Compound  Space group  Case  Theory  Result
TiRu2RhAl2  Cmmm  -1.2% uniaxial strain parallel to [010]  r²SCAN  longest distance from Ru to its first shell of neighbours 2.632 Å; mean transverse strain 0.355 %
YRuCu  Imma  -  r²SCAN  longest distance from Ru to its first shell of neighbours 2.656 Å
RuGa2  Fddd  +2% isotropic strain within the (100) plane  r²SCAN  longest distance from Ru to its first shell of neighbours 2.769 Å; strain normal to the (100) plane -1.278 %
RuIr5  Cmmm  -  r²SCAN  longest distance from Ru to its first shell of neighbours 2.710 Å
TiSi2-type RuAl2  -  pressure: 8 GPa  GGA-PBEsol  longest distance from Ru to its first shell of neighbours 2.678 Å; change in volume -3.997 %
MgRuGa  Pmmm  +0.8% isotropic strain within the (100) plane  r²SCAN  longest distance from Ru to its first shell of neighbours 2.930 Å; strain normal to the (100) plane -0.676 %
Sr2Ni2Ru2Si3Ge  C2  +0.75% isotropic strain within the (001) plane  r²SCAN  longest distance from Ru to its first shell of neighbours 2.420 Å; strain normal to the (001) plane -0.325 %